LDA gives anatase TiO2 with 2 In for Ti and 1 O vacancy in 12 formula units (lowest arrangement found, stress-free, space group P1, the ideal anatase cell's axes a ≤ b) (remark: the same calculation in r2SCAN+rVV10 missed its lab check) a relative weight of the soft mode in the phonon part of the permittivity (E ∥ a) of 0.14 and a soft-mode fraction of the ionic dielectric constant along c of 0.13.